Calculated properties

[HISS] HfO2/SiO2 on Si(110), Si dangling bond (backed by three Si, a centre of the Pb family) with added F near the interface, 0.9 Å into the Si from interface 1, the upper (110) face of Si against SiO2 (remark: one site in one model; shallow levels aren't counted; a lower structure may be missing): equilibrium charge state for any Fermi level position in the Si gap = 0.00 e
[PBEsol on HSE06 geometries] corundum (Al2O3), zinc on the aluminum site adjacent to a vacancy on the aluminum sublattice (ZnAl–VAl), charge -2, spin 1, about C1 symmetry, nucleus: Al with 6 O at 1.80 to 2.06 Å, 1.87 Å from the atom with the most spin (remark: the isotropic part lacks core polarization): isotropic ²⁷Al HFCC = -7.89 MHz, ²⁷Al dipolar hyperfine coupling b (A∥ = a_iso + 2b) = 0.37 MHz